Calculated properties

Formula	Symmetry	System	Functional	Remark	Result
rutile tin dioxide	-	Zn_Sn-V_O pair, charge +1, spin 1/2, about Cs symmetry, nucleus: O with 2 Sn at 2.15 to 2.17 Å and 1 Zn at 2.30 Å, with the most spin	r2SCAN on HSE06 geometries	in a test radical the isotropic part was over 25% off the all-electron value	¹⁷O hyperfine coupling (Axx + Ayy + Azz)/3 -96.9 MHz; ¹⁷O anisotropic HFCC A_aniso (A∥ = A_iso + 2A_aniso) -120 MHz
amorphous In-Zn oxide (In:Zn = 5:1)	-	In atom (with a share of the trapped electrons; neighbours O at 2.09, 2.11, 2.16 and 2.19 Å; nearest metal Zn at 2.98 Å; 2.12 Å from the defect) at an O vacancy (charge 0; the missing O was bonded to 3 In and 1 Zn; nearest metals In at 2.1 Å, Zn at 2.1 Å, In at 2.1 Å, In at 2.4 Å and In at 3.8 Å)	r2SCAN	not checked against measurements; a learned potential made the glass; it may ionize in a larger cell; with the core hole its sign may differ	initial-state contribution to the In 1s binding energy shift from the average over In atoms in the defect-free film 0.47 eV; In 1s BE shift (initial state only, same atom, defective minus pristine) 0.27 eV
conversion of one adsorbed N₂H₄ to 2 adsorbed NH₂ species on the iridium (111) surface precovered by CH₂CHCH₂ at an areal density of 2.9 per nm²	-	1.03 nm² cell	r2SCAN+rVV10//rev-vdW-DF2	not checked against measurements	energy of reaction with all species adsorbed separately -1.43 eV
a-InGaZnO (In:Ga:Zn = 10:1:1)	-	Ga atom (neighbours O at 1.83, 1.85 and 1.87 Å; H at 1.64 Å; nearest metal Ga at 2.98 Å; 1.64 Å from the defect) at an O vacancy holding two H (charge +2; as one H on metal and a hydroxyl; the missing O was bonded to 2 Ga and 1 Zn; nearest metals Ga at 1.8 Å, Zn at 1.9 Å, Ga at 2.8 Å, Ga at 3.2 Å and In at 3.5 Å)	HSE06 on r2SCAN geometries	such values missed their lab check; a learned potential made the glass	C_Q(⁷¹Ga) -8.4 MHz; EFG asymmetry parameter η 0.56
clean Co(0001) surface	-	surface Co atom (bonded to 9 Co, and to O of the adsorbate; 0.1 Å above the adsorbate-free surface's top heavy atom) beside the adsorbed product of the step OMe* → H2C=O* + H* (earlier: OMe is adsorbed alone), coverage 1.19 per nm²	PBEsol ΔSCF on r2SCAN+rVV10 geometries	the product may have lower forms; about the mean of a spin-split line	Co 2p3/2 core-level shift with respect to the substrate line -0.12 eV
wurtzite AlN	P63mc	C on Al's site, net spin 1 μB at charge 0 and 0 μB at charge -1	DD-r2SCAN	such values missed their lab check	relaxation energy in charge state 0, from the equilibrium geometry of charge state -1 1.81 eV; HR factor, q = 0, starting at the q = -1 geometry 37; effective harmonic phonon energy of the q = 0 potential energy curve in the 0/-1 configuration coordinate diagram 46 meV; relaxation energy in charge state -1, from the equilibrium geometry of charge state 0 1.74 eV; HR factor, q = -1, starting at the q = 0 geometry 21; effective harmonic phonon energy of the q = -1 potential energy curve in the 0/-1 configuration coordinate diagram 80 meV
hydroxylated m-HfO₂(1̄11) with 2.3 terminal and 2.3 bridging OH groups per nm²	-	reaction O-H* + WCl5 → O-WCl4* + HCl (first ligand exchange), 1.31 nm² cell	r2SCAN+rVV10	other bonds change too	zero-point vibrational energy (ZPVE) correction to the barrier height, measured from the adsorbed state -0.20 eV; zero-point vibrational energy (ZPVE) correction to the adsorption energy of the reactant before it reacts 0.09 eV
alpha-Al2O3	R-3c	C on O's site, net spin 0 μB at charge +4 and 1 μB at charge +3	DD-r2SCAN	it has rearranged away from the named sites; the same atoms are lower as another defect; an unsure charge correction; such barriers missed their lab check, and real ones can be far lower	classical hole capture barrier at charge +3 from the configuration coordinate diagram 0.06 eV; non-radiative hole-capture barrier by Marcus theory, starting from charge state +3 0.03 eV
the aqueous cleavage of the Si-Si bond of SiH2(SiH3)-SiH3 (a cluster model of silicon) by water	-	1 further explicit water, in pure water, direct path with no adduct	B3LYP-D4/C-PCM	this method missed its lab check	G(top) − G(bottom) at 25 °C for the two points that set the ωB97M-V barrier 171.7 kJ mol⁻¹
elementary step Co(CO)₃(NO)* → Co(CO)₂(NO)* + CO* on CoAl(110) (Al/Co termination) precovered with 4.4 CO per nm²	-	0.91 nm² cell	harmonic transition-state theory on rev-vdW-DF2	this method missed its lab check on clean surfaces' barriers; no saddle was found on the path; may be too fast, as any rise to the separated fragments isn't counted	log10 γ (reaction probability per gas-phase collision with the surface, no blocking by the layer, 300 °C) 0.0
zinc-blende AlAs	F-43m	O on As's site, net spin 1 μB at charge 0 and 0 μB at charge -1	HSE06	one vibration describes it poorly; from an extrapolated curve; such barriers missed their lab check, and real ones can be far lower	classical hole capture barrier at charge -1 from the configuration coordinate diagram 0.22 eV
a-InGaZnO (In:Ga:Zn = 3:1:1)	-	Ga atom (bonded to 5 O at 1.86 to 2.01 Å), defect-free, quenched sample 7	r2SCAN with semicore states	such values missed their lab check; a learned potential made the glass	C_Q(⁷¹Ga) -10.7 MHz
I/Si(100), coverage 6.8 I nm⁻², adsorbed on the clean p(2×2) buckled-dimer reconstruction	-	reaction 1/2 I2(g) → I(surface), 1.18 nm² cell	RPBE//r2SCAN+rVV10	r2SCAN+rVV10 missed its lab check on metals	average reaction energy from zero to this coverage -1.29 eV; mean energy change of the reaction on going from 5.1 nm⁻² to this coverage -0.90 eV
MoO₂I₂ adsorbed on the Mo(110) surface precovered with 5.3 × 10^14 I atoms/cm²	-	1.12 nm² cell	optB88-vdW//rev-vdW-DF2	the same calculation in rev-vdW-DF2 missed its lab check on clean surfaces; the layer rearranges into a higher form than its reference, and a lower one may exist	binding energy to the surface (negative if bound) -3.16 eV
gas-phase reaction Ti(C6H6)2 → Ti(C6H6) + C6H6	-	-	a collision-limit estimate on CCSD(T)//PBE0-D3(BJ) with Lindemann falloff	not checked against measurements; the program warned about an electronic state; a ground state's spin is unsure; the products need a change of spin	common logarithm of an upper bound to k in s⁻¹ at 300 °C, N₂ bath gas at 100 Pa -12.1
amorphous In-Ga-Zn oxide (In:Ga:Zn = 2:3:1)	-	Ga atom (bonded to 4 O; to 5 O without the defect; 3.86 Å from the defect) at interstitial H (charge -1; as a hydroxyl; nearest metals Zn at 2.4 Å, In at 2.5 Å, In at 2.5 Å, Ga at 2.7 Å and Ga at 2.7 Å)	HSE06 on r2SCAN geometries	such values missed their lab check; a learned potential made the glass; metals trap two of the electrons, and in HSE06 such forms are almost never as stable as charge +1	C_Q(⁷¹Ga) -10.0 MHz
4H-silicon carbide	-	P_C-Hᵢ pair, on the hexagonal site of C, net spin 0 μB at charge +2 and 1 μB at charge +1, in a metastable form at charge +2	HISS	one charge is never the lowest (negative U); the pair isn't bound at some charges; one vibration describes it poorly; from an extrapolated curve; such values missed their lab check	HR factor, q = +1, starting at the q = +2 geometry 40
one Ne atom on free-standing graphene with a trivacancy	-	at the transition state for passing through	r2SCAN+rVV10	-	out-of-plane distance from the sheet's midplane 0.16 Å; lateral distance from the defect center 0.10 Å; net Bader charge of neon -0.04 e; shortest distance between the guest Ne and the C atoms of the sheet 1.97 Å; pore expansion (mean in-plane displacement of the nearest atoms away from the guest) 0.15 Å; largest shift in position of a sheet atom 0.71 Å
antipolar orthorhombic (Pbca) HfO2 with Sr on 6.25% of the cation sites and compensating vacancies on 3.12% of the O sites	-	clamped to the polar phase's (001) plane at +2% biaxial strain, in its own lowest orientation, one quasi-random Hf30Sr2O62 cell	HSE06 on r2SCAN+rVV10 geometries	not checked against measurements	calculated bandgap (counting any defect levels) 5.85 eV
amorphous-phase Ga₂O₃	-	Ga atom (bonded to 4 O; 3.25 Å from the defect) at an O vacancy holding two H (charge +2; as one H on metal and a hydroxyl; the missing O was bonded to 3 Ga; nearest metals Ga at 1.8 Å, Ga at 1.8 Å, Ga at 2.3 Å, Ga at 2.9 Å and Ga at 3.3 Å)	HSE06 on r2SCAN geometries	such values missed their lab check; a learned potential made the glass	C_Q(⁷¹Ga) -13.7 MHz
β-phase Si₃N₄ (0001) surface with areal densities of 6.0 NH₂/nm² and 6.0 NH/nm²	-	gain peak (mostly the bend of NH bonded to two Si; the lower in wavenumber of 2 such) in the infrared difference spectrum (after less before, reacting groups only, field normal to the surface, 20 cm-1 line width) of the step Ru(dmbd)(CO)3 → Ru(dmbd)(CO)2* + CO (dmbd = 2,3-dimethylbutadiene), 1.5 nm² cell	r2SCAN+rVV10	not checked against measurements; the product may have lower forms	height-matched single-line IR intensity gained per simulation cell 13 km/mol
amorphous In-Ga-Zn oxide (In:Ga:Zn = 2:1:3)	-	O atom (bonded to 2 In, 1 Ga and 1 Zn; 3.15 Å from the defect) at an O vacancy (charge 0; the missing O was bonded to 2 In and 2 Zn; nearest metals In at 1.3 Å, Zn at 2.1 Å, In at 2.4 Å, Zn at 3.1 Å and Zn at 3.1 Å)	LAK on r2SCAN geometries	such values missed their lab check; a learned potential made the glass	oxygen-17 quadrupolar coupling C_Q -2.45 MHz
zirconium disilicide	Cmcm, orthorhombic	O bound to the Zr vacancy	RPBE on rescaled r2SCAN geometries	not checked against measurements	log10 of the vacancy-to-host-atom ratio at which half of the oxygen is trapped at 100 °C -10.4; log10 of the vacancy-to-host-atom ratio at which half of the oxygen is trapped at 400 °C -6.1; log10 of the vacancy-to-host-atom ratio at which half of the oxygen is trapped at 800 °C -4.1
a-InGaZnO (In:Ga:Zn = 1:4:1)	-	H atom (neighbours In at 1.78 Å (which has 5 O); nearest O at 2.53 and 2.65 Å) at an O vacancy holding two H (charge 0; as two H on metals; the missing O was bonded to 1 In, 1 Ga and 1 Zn; nearest metals Zn at 2.1 Å, Ga at 2.2 Å, In at 2.6 Å, Ga at 2.8 Å and Zn at 3.1 Å)	HSE06 on r2SCAN geometries	such values missed their lab check, which had only other elements; a learned potential made the glass	²H C_Q 0.049 MHz; EFG asymmetry parameter η 0.16
ordered inverse spinel zinc orthostannate	P4₁22, tetragonal	Ir_Zn, on the 4a site with 6 O neighbours at a mean 2.13 Å	HSE06	-	shortest Ir–O separation, defect charge +3 1.92 Å; magnitude of the Ir displacement from its lattice site for defect charge +3 0.08 Å; shortest Ir–O separation, defect charge +2 1.98 Å; magnitude of the Ir displacement from its lattice site for defect charge +2 0.10 Å; shortest Ir–O separation, defect charge +1 2.06 Å; magnitude of the Ir displacement from its lattice site for defect charge +1 0.12 Å
K on W's site in amorphous Ni55W45	-	mean over sites	r2SCAN	not checked against measurements; a learned potential made the glass; only 1 site gave a value	E_f of the substitutional defect relative to bulk K and bulk W 5.05 eV
boron phosphide	F4̄3m, cubic	in shear on (111) along [-1-12], other stresses relaxed	r2SCAN	not checked against measurements	engineering shear strain at peak shear stress 26.2 %
SiH₂CH₃ on Ni/Si-terminated NiSi(111) + 0.6 iPr-dad/nm² precoverage	-	1.54 nm² cell, iPr-dad: 1,4-diisopropyl-1,4-diazabutadiene	rev-vdW-DF2	-	sum of net atomic Bader charges over the adsorbate 0.03 e; ΔWF on adsorption 0.00 eV; largest harmonic frequency of the adsorbed species 3009 cm-1
amorphous In-Ga mixed oxide with a molar In-to-Ga ratio of 3:1	-	In atom (bonded to 5 O at 2.09 to 2.28 Å), defect-free, quenched sample 7	r2SCAN with semicore states	such values missed their lab check, which had only other elements; a learned potential made the glass	quadrupole coupling constant C_Q of ¹¹⁵In -218 MHz
amorphous In-Zn mixed oxide with a molar In-to-Zn ratio of 2:1	-	O atom (bonded to 2 In and 1 Zn at 1.98 to 2.25 Å), defect-free, quenched sample 7	LAK on r2SCAN geometries	such values missed their lab check; a learned potential made the glass	oxygen-17 quadrupolar coupling C_Q 3.50 MHz
gas-phase silylation TS for GeH₄ + Si₂Cl₆ → GeH₃SiCl₃ + SiHCl₃	-	singlet path	ωB97X-D3(BJ)	-	modulus of the imaginary frequency ω‡ 330 cm-1; length of the extra germanium-silicon bond connecting the two reaction partners 2.76 Å; Mayer bond order for the additional inter-reactant Ge-Si bond 0.34; total Hirshfeld charge of the reactant 1 fragment 0.24 e
amorphous In-Ga oxide (In:Ga = 1:5)	-	Ga atom (bonded to 4 O at 1.83 to 1.88 Å) (the higher in coupling of 2 such), defect-free, quenched sample 5	r2SCAN with semicore states	such values missed their lab check; a learned potential made the glass	C_Q(⁷¹Ga) -12.0 MHz